We ran r²SCAN+rVV10 on the reaction Mo(PhEt)2 → C16H19Mo* + H* (by C-H scission; Mo(PhEt)2 = bis(ethylbenzene)molybdenum) at a full inhibitor layer of acetic acid (bound by AcOH → C2H3O2* + ½ H2; 7.4 per nm²), less one molecule per cell, on W(110) (clean surface) (1.48 nm² supercell) (remark: an unconfirmed saddle) and found that its reacting C-H distance at the transition state is 1.71 Å, its reacting H-W distance at the transition state is 1.78 Å and its reacting C-W distance at the transition state is 2.51 Å.
We ran r²SCAN+rVV10 on the reaction Ru(EtCp)2 → C14H17Ru* + H* (by C-H scission; Ru(EtCp)2 = bis(ethylcyclopentadienyl)ruthenium) at a full inhibitor layer of pyridine (bound by pyridine → pyridine*; 2.5 per nm²), less one molecule per cell, on bare Ru(0001) (1.57 nm² cell) and found that its reacting C-H distance at the transition state is 1.48 Å, its reacting H-Ru distance at the transition state is 1.66 Å and its reacting C-Ru distance at the transition state is 2.22 Å.
We ran r²SCAN+rVV10 on the reaction Hf(NMe2)4 → C8H23HfN4* + H* (by C-H scission; Hf(NMe2)4 = tetrakis(dimethylamido)hafnium) at a full inhibitor layer of trimethoxy(propyl)silane (bound by Si(nPr)(OMe)3 → SiC6H15O3* + ½ H2; 1.8 per nm²) on Pt(111) (clean surface) (1.67 nm² supercell) and found that its reacting C-H distance at the transition state is 1.33 Å, its reacting H-Pt distance at the transition state is 1.88 Å and its reacting C-Pt distance at the transition state is 3.18 Å.
When the reaction Ru(EtCp)2 → C14H17Ru* + H* (by C-H scission; Ru(EtCp)2 = bis(ethylcyclopentadienyl)ruthenium) at a full inhibitor layer of aniline (bound by aniline → C6H6N* + ½ H2; 2.6 per nm²), less one molecule per cell, on Mo(110) (clean surface) (1.54 nm² supercell) is calculated with r²SCAN+rVV10, the reacting C-H distance at the transition state is 1.42 Å, the reacting H-Mo distance at the transition state is 2.34 Å and the reacting C-Mo distance at the transition state is 3.37 Å.
When the reaction HfCp(NMe2)3 → C11H22HfN3* + H* (by C-H scission; HfCp(NMe2)3 = (cyclopentadienyl)tris(dimethylamido)hafnium) at a full inhibitor layer of butanethiol (bound by BuSH → C4H9S* + ½ H2; 6.1 per nm²), less one molecule per cell, on Cu(111) (clean surface) (1.48 nm² supercell) is calculated with r²SCAN+rVV10 (remark: a surface atom is drawn up, over an unknown barrier; an unconfirmed saddle), the reacting C-H distance at the transition state is 2.42 Å, the reacting H-Cu distance at the transition state is 1.60 Å and the reacting C-Cu distance at the transition state is 3.91 Å.
When the reaction Mo(PhEt)2 → C16H19Mo* + H* (by C-H scission, on the surface's metal atoms; Mo(PhEt)2 = bis(ethylbenzene)molybdenum) at a full inhibitor layer of 3-hexyne (bound by hexyne → C6H9* + ½ H2; 2.8 per nm²), less one molecule per cell, on clean TiN (100) facet (1.78 nm² supercell) is calculated with r²SCAN+rVV10 (remark: an unconfirmed saddle), the reacting C-H distance at the transition state is 1.57 Å, the reacting H-Ti distance at the transition state is 2.81 Å and the reacting C-Ti distance at the transition state is 2.34 Å.
We ran r²SCAN+rVV10 on the reaction CoCp2 → C10H9Co* + H* (by C-H scission; CoCp2 = bis(cyclopentadienyl)cobalt) at a full inhibitor layer of bis(dimethylamino)dimethylsilane (bound by SiMe2(NMe2)2 → SiC6H17N2* + ½ H2; 0.7 per nm²) on Co(0001) (clean surface) (1.47 nm² supercell) (remark: its electronic state is in doubt) and found that its reacting C-H distance at the transition state is 1.45 Å, its reacting H-Co distance at the transition state is 1.54 Å and its reacting C-Co distance at the transition state is 1.93 Å.